Simulation summary

Compound	Space group	Case	Functional	Result
Ta₂CoB₂ (112)	Immm	-	r²SCAN	work function 4.6 eV
Ba₂Ca₂P₂O	I4/mmm	-	HSE	calculated band gap 1.1 eV
ReMnIr₆	P4/mmm	double counting: fixed, bands: pbesol, kelvin: 600	PBEsol+DMFT at 600 K with a fixed double counting, paramagnetic	paramagnet's gap by DMFT 0.0 eV; paramagnet's largest lasting local moment along one axis by DMFT 3.26 μB; largest instantaneous local moment along one axis by DMFT 3.51 μB
Bi₂S₆O₂₁	P-1	-	r2SCAN+rVV10	density 4.16 g/cm³; energy above competing phases -39 meV/atom; cohesive energy 4.29 eV/atom